Calculations on ordered In0.6Al0.4P (space group R3m, No. 160) with PBEsol (remark: doubtful) yield an electron effective mass of 0.37 m₀.
With RS-DDH, we obtain for AlGaInAs3 (space group P6_3mc, No. 186) a calculated band gap of 0.77 eV.
With TPSS, we obtain for hcp Ru (space group P6_3/mmc, No. 194) (under uniaxial strain of +3% in the [0001] direction, other dimensions fixed) a N(E) within ~0.2 eV of EF of 0.853 states/eV per atom and a Fermi-surface average of vF of 6.265 10⁵ m/s.
Calculations on Nb3Mo3Al2 (space group R32) with HSE06 yield a calculated band gap of 0.00 eV.